Computed values

1. CdGeO4SnZn (Pm): HSE06 hybrid DFT (remark: doubtful: it includes the strain energy of another functional's geometry) E_form -1.15 eV/atom
2. TaP (P-62m): r2SCAN meta-GGA E_form -0.42 eV/atom
3. GaPt7 (Fm-3m): OFR2 (remark: doubtful) DOS near EF (about ±0.2 eV) 1.171 states/eV per atom
4. BaHfV2O8 (P-3m1): r²SCAN+rVV10 theoretical minimum direct band gap 3.538 eV
5. AlAuS2 (I-42d): DFT (PBEsol) (remark: doubtful) orientationally averaged electronic relative permittivity εr,∞ 8.115, n_avg (long-wavelength limit, mean over directions) 2.849
6. CaN2Zr (R-3m), external pressure of 3 GPa: r2SCAN meta-GGA (remark: without LO-TO splitting) top zone-centre optical mode 626 cm-1
7. Cd2HgSeTe2 (P3m1): DFT (PBEsol) atomic volume 32.3 Å3/atom
8. AsCu5 (Cmmm): rMS-RPBEl (remark: doubtful: it includes the strain energy of another functional's geometry) E_form 0.00 eV/atom